Simulation summary

Calculations on the (100) surface plane of monoclinic hafnia (HfO$_2$) (#12) (d$_{slab}$ = 7.7 Å) with r2SCAN meta-GGA yield a calculated E$_g$ of 4.56 eV. In experiments on bulk HfO2 (phase not stated), the band gap is 5.65 eV (300 K).
Calculations on a Bi-on-S substitution (site 1 of 2) in monoclinic Cd1 Cu2 S3 Si1 Te1 (#8) (1 of 12 replaced) with r2SCAN+D4 yield a calculated gap between the highest occupied and lowest unoccupied levels of 0.097 eV.
With r2SCAN meta-GGA, we obtain for a Ga-on-Tl substitution in tetragonal Li1 Se2 Tl1 (#122) (1 of 8 replaced) a calculated maximum gap around the Fermi energy of 1.281 eV and a calculated gap between the highest occupied and lowest unoccupied levels of 1.281 eV.
With optPBE-vdW, we obtain for the (11-20) surface of TbGa2 (P6/mmm) (4.2 Å film) a net magnetic moment μ of 1.96 Bohr magnetons per atom.
With vdW-DF3-opt2, we obtain for trigonal ordered W$_{0.5}$Mo$_{0.5}$STe (#164) a calculated gap between the highest occupied and lowest unoccupied levels of 0.000 eV.
With PET-OMat-S+D3(BJ) (machine-learned potential), we obtain for S substituting for As (site 2 of 3) in In5PAs3Sb (C2) (1 in 9) a substitutional energy of -0.64 eV.
With r2SCAN+SOC, we obtain for B substituting for C (site 3 of 3) in Sn3Si4C3 (P1) (1 in 9) (remark: doubtful: it includes the strain energy of another functional's geometry) a substitutional energy of -0.73 eV.
Calculations on the (100) surface plane of orthorhombic Ge1 Ti5 (#65) (d$_{slab}$ = 5.8 Å) with DFT-LDA yield a near-Fermi-level density of states (DOS, window half-width ≈ 0.2 eV) of 1.327 states/eV per atom.
Calculations on a Mo-on-Ta substitution in tetragonal Nb2 Ta1 W5 (#139) (1 of 4 replaced) with HSE06 hybrid DFT yield a near-Fermi-level density of states (DOS, window half-width ≈ 0.4 eV) of 0.411 states/eV per atom.
Calculations on Mg6ZnIn2 (P-62m) with PET-OMat-S (machine-learned potential) yield a volume of 21.9 A^3/atom.
Calculations on the (11-20) surface plane of trigonal ordered Mg$_{0.5}$Cd$_{0.25}$Zn$_{0.25}$O (#156) (d$_{slab}$ = 6.7 Å) with DFT-LDA yield an EA of 4.36 eV.
Calculations on the (110) surface plane of monoclinic Cd1 Cl1 O2 Sb1 (#11) (d$_{slab}$ = 9.9 Å) with DFT (PBEsol) yield a surface energy per unit area of 0.40 J/m^2.
Calculations on a Ca-on-Ta substitution (site 2 of 2) in 6R-tantalum(IV) sulfide (#160) (1 of 8 replaced) with DFT-LDA (remark: doubtful: it includes the strain energy of another functional's geometry) yield a substitutional energy of 1.52 eV.
Calculations on monoclinic ordered Mn$_2$Ga$_{0.5}$Al$_{2.5}$ (#12) with r2SCAN meta-GGA yield a near-Fermi-level density of states (DOS, window half-width ≈ 0.2 eV) of 0.438 states/eV per atom, a spin polarization ratio near the Fermi energy of -21.26 % and a maximum atom-resolved spin moment of 3.112 μ_B.
With DFT-LDA, we obtain for Sn substituting for Ge in Ta2Ge (I4/mcm) (25% Sn) a near-Fermi-level density of states (DOS, window half-width ≈ 0.4 eV) of 0.636 states/eV per atom.
Calculations on Fe substituting for Zn (site 1 of 3) in CdZn5Se6 (C222) (1 in 10) with PBEsol+SOC yield a total spin moment m$_s$ of the cell of 3.996 μ_B, a maximum atom-resolved spin moment of 3.253 μ_B and a maximum absolute site-resolved orbital moment m$_{orb}$ of 0.137 μ_B.
Calculations on monoclinic Ga3 In3 S2 Te4 (#8) with OFR2 yield a calculated maximum gap around the Fermi energy of 1.042 eV and a calculated gap between the highest occupied and lowest unoccupied levels of 1.042 eV.
Calculations on a nanosheet of trigonal As1 Cl1 Te1 (#156) (2-layer) with rVV10 yield a hole conductivity effective mass (directional harmonic mean) of 0.873 m_0.
Calculations on a neutral Se-on-Te antisite (site 2 of 2) in Ge7S3Se2Te2 (Cm) (42-atom cell) with TASK yield a calculated maximum gap around the Fermi energy of 0.584 eV and a calculated gap between the highest occupied and lowest unoccupied levels of 0.584 eV.
With DFT (PBEsol), we obtain for the (100) surface plane of tetragonal Fe1 Ir1 Pt6 (#139) (d$_{slab}$ = 3.9 Å) a net magnetic moment μ of 0.42 Bohr magnetons per atom.
With HISS, we obtain for an Y-on-Sc substitution in hexagonal B4 Rh3 Sc1 (#176) (1 of 4 replaced) a near-Fermi-level density of states (DOS, window half-width ≈ 0.4 eV) of 0.123 states/eV per atom.
Calculations on Se substituting for I (site 3 of 4) in HgI2Cl (P1) (1 in 16) with DFT-LDA (remark: doubtful: it includes the strain energy of another functional's geometry) yield a substitutional energy of 1.35 eV.
With TM, we obtain for a neutral Ga-on-P antisite (next to 4 In) in orthorhombic Ga1 In2 P3 (#31) (relative to the pure elements, supercell of 24 atoms) (remark: doubtful: it includes the strain energy of another functional's geometry) a formation enthalpy of 2.19 eV.
Calculations on the (11-20) surface plane of hexagonal In1 Pd2 Ti1 (#194) (d$_{slab}$ = 8.7 Å) with DFT-LDA (remark: doubtful: it includes the strain energy of another functional's geometry) yield a surface energy per unit area of 1.87 J/m^2.